formula, case, method, remark, shortest Al-Mo distance [Å], Bader charge of the Al solute [e], "expansion normal to the boundary, relative to the clean one [Å]"
Al at the Σ3(110) twist GB in bcc Mo, "substituting for Mo, 2.37 solute atoms per nm²", DFT-r2SCAN, the solute's site lies off the boundary plane, 2.70, 1.02, -0.02